Calculated properties

## Gd3CCl3 [I4132]
r²SCAN results
mean local plus induced spin moment per Gd atom: 7.24 Bohr magnetons

## Ac₄LiO₈Pt [No. 65]
r²SCAN results
mean local plus induced spin moment per Pt atom: 1 Bohr magnetons

## Co₂Ga₃Y₂ [No. 12]
r²SCAN results
remark: With all its spins parallel, the crystal lies 20 meV per spin above this order in r2SCAN, which is far less than in the model. So its spins don't follow the model, and none of these values can be relied on
mean local plus induced spin moment per Co atom: 0.57 Bohr magnetons

## NiO₆V₂ [No. 12]
r²SCAN+U results
mean local plus induced spin moment per Ni atom: 2 Bohr magnetons

## Se₃Ti₂ [No. 167]
r²SCAN results
mean local plus induced spin moment per Ti atom: 1 Bohr magnetons

## Cr₂GdLiO₈ [No. 119]
r²SCAN results
mean local plus induced spin moment per Gd atom: 7 Bohr magnetons

## Cl₆CuTc [No. 12]
r²SCAN+U+rVV10 results
mean local plus induced spin moment per Cu atom: 1 Bohr magnetons
mean local plus induced spin moment per Tc atom: 3 Bohr magnetons

## MnOSSr [No. 62]
r²SCAN results
mean local plus induced spin moment per Mn atom: 5 Bohr magnetons

## CoF₈Sb₂ [No. 12]
r²SCAN+U+rVV10 results
mean local plus induced spin moment per Co atom: 3 Bohr magnetons

## H₂NiO₂ [No. 164]
r²SCAN+U+rVV10 results
mean local plus induced spin moment per Ni atom: 2 Bohr magnetons

## GdCrO3 [Pnma]
r²SCAN results
mean local plus induced spin moment per Gd atom: 6.98 Bohr magnetons
mean local plus induced spin moment per Cr atom: 2.92 Bohr magnetons

## Br₆KVY [No. 163]
r²SCAN+U+rVV10 results
mean local plus induced spin moment per V atom: 3 Bohr magnetons